Simulation summary

optB86b-vdW predicts that substitutional niobium on the tantalum site (6-fold site) in Ta₄Zr₂C₅Si [No. 6] (on 1 of 8 sublattice sites) (remark: doubtful: it includes the strain energy of another functional's geometry) has a substitution energy of 0.17 eV.
hybrid DFT (HSE06) predicts that an AlIn₂Zr(100) slab [No. 139] (d_slab = 10.3 Å) has a work function φ of 4.21 eV.
hybrid DFT (HSE06) predicts that a neutral Si vacancy in Cu2In2SiS6 [Cc] (44-atom cell) has a theoretical maximum gap around the Fermi energy of 1.444 eV and a theoretical gap between the highest occupied and lowest unoccupied levels of 0.000 eV.
rSCAN gives SnTlTi₆C₂ [No. 225] (remark: doubtful: it includes the strain energy of another functional's geometry) a formation energy referenced to the Pm3̄m phases of Ti₃SnC and Ti₃TlC of -9.716 meV per atom.